1. V$_4$WN$_5$ [P$\bar{6}$m2]: GGA-PBE crystal density 8.45 g/cm3, signed distance to the hull of all other phases (positive above) 26 meV per atom, cohesive energy of the solid 6.61 eV per atom, density of states at the Fermi level 0.25 per eV per atom
2. Pt2AgAu [R-3m]: r²SCAN crystal density 17.84 g/cm3, signed distance to the hull of all other phases (positive above) 20 meV per atom, cohesive energy of the solid 4.44 eV per atom, density of states at the Fermi level 0.42 per eV per atom
3. KNb$_2$O$_4$ [Pmm2]: r2SCAN+rVV10 crystal density 4.78 g/cm3, signed distance to the hull of all other phases (positive above) 44 meV per atom, cohesive energy of the solid 6.32 eV per atom, density of states at the Fermi level 0.30 per eV per atom
4. ThPd [Pnma]: r²SCAN crystal density 11.51 g/cm3, signed distance to the hull of all other phases (positive above) -34 meV per atom, cohesive energy of the solid 5.79 eV per atom, density of states at the Fermi level 0.84 per eV per atom